crystal & system & method & remark & transition level above valence band of 4H-SiC (+2/0) [eV] & transition level below conduction band of 4H-SiC (+2/0) [eV] & transition level above valence band of amorphous SiO2 (+2/0) [eV] & transition level below conduction band of amorphous SiO2 (+2/0) [eV] \\
\hline
near-interface O vacancy in the nitrided SiO$_2$/4H-SiC system on the polar (0001) and (000-1) faces & 2.3 Å inside amorphous SiO$_2$ from interface 2 between nitrided SiO$_2$ and the (000$\bar{1}$) C face of 4H-SiC, 2-fold Si-coordinated site & HSE06 hybrid DFT & one site in one model; not converged with the cell's size; this method missed its lab check & 1.06 & 2.08 & 3.35 & 4.13 \\